First-principles data

a free-standing (001) slab of polar orthorhombic (Pca21) HfO$_2$ with 6 cation layers (polar axis: c, biaxial strain: +3%, adsorbates: none, face labels: by as-cut polarization) was studied in r2SCAN+rVV10 (remark: not checked against measurements; the film left that phase as it relaxed, and what it became depends on the search), where its excess stress per surface in the direction of the 5.17 Å cell edge (positive values tensile) equals -8.14 N/m, its surface excess stress per side of the slab, at right angles to the 5.17 Å cell axis (negative if compressive) equals -3.88 N/m and its magnitude of the shear component of the excess stress per face along the 5.17 Å axis equals 0.01 N/m.